Simulation summary

We ran r²SCAN+rVV10 on monoclinic La6SbP2S3 in C2/m, #12 and found that its elastic tensor component C11 is 169 GPa, its elastic tensor component C12 is 27.5 GPa, its elastic tensor component C13 is 30.6 GPa, its elastic tensor component C22 is 134 GPa, its elastic tensor component C23 is 71.6 GPa and its elastic tensor component C33 is 127 GPa.
We ran r2SCAN on hexagonal Hf4SnPN2 in P-6m2, #187 and found that its N NQCC (absolute value) is 0.135 MHz and its highest zero-field quadrupole resonance frequency of the N nuclei is 0.101 MHz.